DFT results

With r2SCAN+U, we obtain for tetragonal Mn4LiK11O16 [I-42m] a net magnetic moment of 0.00 μB per atom.
Calculations on monoclinic NpCs2O2Se2 [C2/m] with r2SCAN+rVV10 yield a net magnetic moment of 0.00 μB per atom.
Calculations on modified-fluorite ruthenium oxide with r2SCAN yield a net magnetic moment of 0.00 μB per atom.
Calculations on tetragonal Al4Ga4Mn4Y [I4/mmm] with r2SCAN yield a net magnetic moment of 0.85 μB per atom.
Calculations on monoclinic Pt7Pd4Sb [C2/m] with r2SCAN yield a net magnetic moment of 0.00 μB per atom.
With r2SCAN, we obtain for monoclinic BaAgS2O8 [C2/m] a net magnetic moment of 0.00 μB per atom.
Calculations on orthorhombic Fe5As [Cmmm] with r2SCAN yield a net magnetic moment of 2.23 μB per atom.
With r2SCAN, we obtain for Ba5Ga2Sn [I4/mcm] a net magnetic moment of 0.21 μB per atom.
With r2SCAN, we obtain for Fe2NiPt [Pmmm] a net magnetic moment of 1.78 μB per atom.
Calculations on tetragonal PuNiK2O6 [I4/mmm] with r2SCAN+U yield a net magnetic moment of 0.20 μB per atom.
With r2SCAN, we obtain for V15Ru [Pm-3m] a net magnetic moment of 0.19 μB per atom.
Calculations on monoclinic Al2ZnY2 [C2/m] with r2SCAN yield a net magnetic moment of 0.11 μB per atom.